DFT results

ordered Sr0.5Ca0.5O (R-3m) by HSE06@PBE => calculated VBM–CBM gap 5.18 eV
ScGaO3 (Cm), (010) biaxial strain, ε = -0.8% by r²SCAN (remark: doubtful) => hole effective mass mh* harmonically averaged over directions 1.952 m_e